formula	space group	system	functional	remark	result
amorphous In-Ga-Zn-O (In:Ga:Zn = 1:3:2)	-	O atom (bonded to 1 Ga and 3 Zn; 3.54 Å from the defect) at an O vacancy holding one H (charge -1; as H on metal; the missing O was bonded to 1 In and 2 Ga; nearest metals Ga at 1.8 Å, Ga at 2.0 Å, Ga at 2.8 Å, In at 3.0 Å and Zn at 3.3 Å)	r²SCAN	such values missed their lab check; a learned potential made the glass; metals trap two of the electrons, and in HSE06 such forms are almost never as stable as charge +1; includes a lasting rearrangement of the glass	oxygen-17 quadrupolar coupling C_Q 2.95 MHz; asymmetry parameter of the nuclear quadrupole interaction 0.52
orthorhombic Ru<sub>2</sub>Si	Pnma	Si_Ru-V_Ru pair	r²SCAN	this method missed its lab check on diffusion in compounds	defect formation energy (effective), E<sub>f</sub>^eff, for the on-stoichiometry crystal at 300 °C 2.22 eV
Hf in place of one Rh atom 5.2 Å below the Rh(110) surface	-	-	RPBE on rescaled rev-vdW-DF2 geometries	the same calculation in rev-vdW-DF2 missed its lab check on pure metals	substitutional energy of Hf at the Rh site (μ_Hf and μ_Rh from the pure solids) -2.45 eV
amorphous In-Ga-Zn oxide (In:Ga:Zn = 1:1:4)	-	In atom (neighbours O at 2.06, 2.14, 2.15, 2.16 and 2.36 Å; nearest metal Zn at 2.99 Å; 5.03 Å from the defect) at an O vacancy (charge +1; the missing O was bonded to 4 Zn; nearest metals Zn at 1.9 Å, Zn at 2.1 Å, Zn at 2.3 Å, Zn at 3.1 Å and In at 3.5 Å)	HSE06 on r2SCAN geometries	a learned potential made the glass; this form is never the stable one in HSE06	s-orbital spin population in the atom's PAW sphere 0.002 electrons; p-electron spin moment of the atom within its PAW sphere 0.001 electrons; on-site d spin population (PAW sphere) 0.000 electrons
the reactant complex of the gas-phase ligand exchange TiF4 + Al(C2H5)3 → Ti(C2H5)F3 + Al(C2H5)2F	-	singlet	ωB97X-D3(BJ)	-	distance between the Ti and F atoms whose bond is broken in the reaction 1.80 angstrom; Ti-F Mayer bond order (bond broken by the reaction) 0.74; distance between the Al and C atoms whose bond is broken in the reaction 1.98 angstrom; Al-C Mayer bond order (bond broken by the reaction) 1.00; d(Ti–C) for the bond formed by the reaction 3.51 angstrom; titanium-carbon bond order from Mayer analysis for the bond that the reaction forms 0.02
hydroxylated α-cristobalite SiO<sub>2</sub>(101) (single silanols, 4.9 OH/nm²)	-	C atom (bonded to 3 C and La; one of 3 alike) of intact adsorbed La(iPrCp)3, θ = 0.61 nm⁻²	r2SCAN ΔSCF on r2SCAN+rVV10 geometries	not checked against measurements	initial-state part of the C 1s shift (relative to C bonded to 3 C and La in gaseous La(iPrCp)3) 0.21 eV
gas-phase DEA pathway of CoBr(CO) with CoBr⁻ as the ionic fragment and CO as the neutral fragment	-	-	ωB97M-V//ωB97X-D3(BJ)	not checked against measurements; a ground state's spin is unsure	thermodynamic threshold energy at 0 K 0.15 eV
cubic titanium(IV) carbide (TiC)	Fm-3m	vacancy-assisted cobalt migration, on the Ti sublattice, in a pair with one Ti vacancy	PBEsol on r2SCAN geometries	the same calculation in r2SCAN missed its lab check; an upper bound; a lower path may be missing	Q at fixed vacancy concentration 4.89 eV
monoclinic HfO2(010) between TiN(001) electrodes with 3.7 more O per nm²	-	O atom (bonded to 1 Mg at 1.96 Å and 2 Hf at 1.96 to 2.06 Å; bonded to the added Mg; 4.2 Å into the monoclinic HfO2(010) from the electrode's outer plane) at Mg on Hf's site (3.2 Å into the monoclinic HfO2(010) from the electrode's outer plane) in a stack	r2SCAN ΔSCF	atoms' shifts narrowly missed their lab check; one small model of the interface	defect-induced shift in the O 1s binding energy of the same atom -0.48 eV
Fe	Im-3m	in tension along [100], other stresses relaxed	PBEsol	-	net magnetic moment M per 1-atom cell at tensile strain ε = 0% 2.1 μB; net magnetic moment M per 1-atom cell at tensile strain ε = 1% 2.1 μB; net magnetic moment M per 1-atom cell at tensile strain ε = 2.5% 2.11 μB; net magnetic moment M per 1-atom cell at tensile strain ε = 5% 2.13 μB; net magnetic moment M per 1-atom cell at tensile strain ε = 7.5% 2.16 μB; net magnetic moment M per 1-atom cell at tensile strain ε = 10% 2.19 μB
zinc-blende BP	F-43m	Ru on B's site	DD-RSH-CAM	-	highest stable charge state 1 e; lower end of the stable charge-state range -1 e
gaseous Ru(dmae)	-	name: (2-dimethylaminoethoxo)ruthenium	binary-encounter-Bethe (BEB) theory on Hartree-Fock orbitals with an ωB97M-V threshold	not checked against measurements; Hartree-Fock's electronic state may differ from DFT's; a ground state's spin is unsure	electron-impact TICS at 8 eV 0.338 Å²; electron-impact TICS at 10 eV 1.24 Å²; electron-impact TICS at 12 eV 2.42 Å²; electron-impact TICS at 15 eV 4.51 Å²; electron-impact TICS at 20 eV 8.69 Å²; electron-impact TICS at 30 eV 14.9 Å²
originally bare AlN(10-10) in which 3.2 N per nm² were replaced by 3 F apiece	-	reaction N(surface) + 3/2 F2(g) → 3 F(surface) + 1/2 N2(g), periodic surface cell, 0.93 nm² in area	rev-vdW-DF2//r2SCAN+rVV10	not checked against measurements	mean ΔE<sub>rxn</sub> from zero up to this coverage -12.99 eV
gas-phase dissociative electron attachment e⁻ + SiH2Ph → SiH2 + Ph⁻	-	-	ωB97M-V//ωB97X-D3(BJ)	not checked against measurements	thermodynamic threshold energy at 0 K 2.03 eV
O_i at the asymmetric 86° GB (8 -9 1 5)/(4 -3 -1 -15), hcp Ru	-	stability rank 89 (of 143 sites, from the most stable down) by ML interatomic potential, 0.97 solute atoms per nm² of area	PBEsol	not checked against measurements; may depend on the cell's size	segregation energy relative to the most stable bulk Ru site (negative = bound) -0.81 eV
Al-for-Ru substitution at the Σ5 (310)[001] symmetric tilt grain boundary in RuAl of CsCl type	-	one antisite atom per 0.84 nm²	r²SCAN	not checked against measurements	lowest segregation energy, referenced to a substitutional site in bulk RuAl (negative values favour segregation) -1.10 eV
Mo(110), with half a layer of O in threefold hollows (2×1)	-	surface O atom (bonded to 3 Mo, and to Al of the adsorbate; 0.1 Å above the adsorbate-free surface's top heavy atom) beside intact adsorbed AlMe2(OiPr), coverage 0.89 per nm²	r2SCAN ΔSCF on r2SCAN+rVV10 geometries	its lab check passed, but had no case like this; at best metastable, as a reacted form is lower	O 1s core-level binding energy relative to E<sub>F</sub> (calibrated against one experimental peak) 530.88 eV
gas-phase reaction InCl2(NEtMe) → InHCl2 + MeN=CHMe	-	-	r2SCAN-D4//PBE0-D3(BJ)	not checked against measurements	enthalpy change of the reaction at 298 K 76.8 kJ mol⁻¹
amorphous-phase Ga<sub>2</sub>O<sub>3</sub>	-	Ga atom (bonded to 5 O at 1.92 to 1.99 Å) (the higher in coupling of 2 such), pristine, quenched model 2	r²SCAN	such values missed their lab check; a learned potential made the glass	⁷¹Ga QCC (C_Q) -13.2 MHz; asymmetry parameter of the nuclear quadrupole interaction 0.88
initially bare β-Si3N4(10-10), after replacing 2 N by 3 O at 4.5 places per nm²	-	1.32 nm² cell	r2SCAN+rVV10	a rebuilt layer, which a real surface needn't reach; the slab may be too thin	change in vacuum level on surface modification, aligned to the potential in the slab interior -0.83 eV
hexagonal gallium mononitride	-	pair made of the hydrogen interstitial and a calcium atom occupying a gallium lattice site, charge 0, Cs symmetry, local vibrational mode: the 2nd highest of 4, a bend or wag of H across its bond to N	HSE06 at r2SCAN's lattice	-	harmonic frequency ω 1084 1/cm
amorphous In-Zn oxide (In:Zn = 1:5)	-	Zn atom (bonded to 4 O at 1.98 to 2.04 Å), defect-free, quenched sample 1	r²SCAN	such values missed their lab check; a learned potential made the glass	electric quadrupole interaction constant C_Q(⁶⁷Zn) -18.4 MHz; asymmetry parameter of the nuclear quadrupole interaction 0.54
melt-quenched amorphous InGaZnO<sub>4</sub> (quench rate 3 K/ps)	-	O atom (bonded to 2 Ga and 1 Zn; to 2 In, 1 Ga and 1 Zn without the defect; 1.83 Å from the defect) at an O vacancy holding one H (charge -1; as H on metal; the missing O was bonded to 1 In, 1 Ga and 2 Zn; nearest metals Zn at 1.6 Å, Zn at 1.9 Å, Ga at 2.2 Å, In at 2.6 Å and Ga at 3.0 Å)	r²SCAN	not checked against measurements; a learned potential made the glass; metals trap two of the electrons, and in HSE06 such forms are almost never as stable as charge +1; without the cell's charged background, about 0.2 eV higher per unit of positive charge; with the core hole its sign may differ	initial-state O 1s core-level binding energy shift relative to the O average in the defect-free film 0.17 eV; defect-induced initial-state shift in the O 1s binding energy of the same atom 0.13 eV
(2×1) Ge(100) with one hydrogen atom chemisorbed on each atom of the surface dimers	-	etch step (*Ge)2(*GeH)GeF + HF(g) + H2O(g) → (*Ge)2GeF2 + *GeH2 + H2O(g) (HF breaking the Ge-Ge dimer bond, with H2O as the proton's relay), simulation box with 1.28 nm² in-plane area	rev-vdW-DF2//r2SCAN+rVV10	r2SCAN+rVV10 missed its lab check on barriers	barrier height ΔE‡ above the adsorbed pre-reaction complex 1.16 eV; energy of the transition state with respect to the infinitely separated reactants 0.26 eV; reverse barrier height measured from the adsorbed product state 1.12 eV